Computed values

Task: estimate the EAM (force field) result for WMoCo6 (space group P-6m2) (-0.8% biaxial strain in the (11-20) plane).
Answer: energy relative to the unstrained cell -55.38 meV/atom and mean in-plane stress, positive in tension 4.853 GPa

Task: estimate the PET-OMAD-S (machine-learned potential) result for In2AlP3 (space group P-3m1) (P3m1 order with 17% unlike pairs).
Answer: formation energy -0.12 eV/atom

Q: What does GGA-PBEsol give for rhombohedral Cd2PCl (space group R3m) (+0.8% biaxial strain parallel to (0001))?
A: The volume is 27.5 Å³/atom.

Q: What does GGA-PBEsol give for a sheet of Bi2S3 (ε_biax = +1.2% in plane)?
A: The energy relative to the unstrained cell is 2.147 meV/atom and the mean in-plane stress, positive in tension is 1.092 N/m.